First-principles data

With DFT-r2SCAN, we obtain for BaCaO6Ti2 (space group P4/mmm) (using the BaSrTi2O6 cell parameters) an average nearest-neighbor distance of 2.121 Å and a ⟨d_NN⟩ (Ca site, 12-fold coordination) of 2.747 Å.
Calculations on Ge7Pb (space group Pmm2) (shear strain of +3% between the [100] and [010] directions) with DFT-r2SCAN yield an average nearest-neighbor distance of 2.493 Å, a distance from germanium to the closest atom in its first coordination shell of 2.448 Å and a longest Ge bond length in the first coordination shell of 2.691 Å.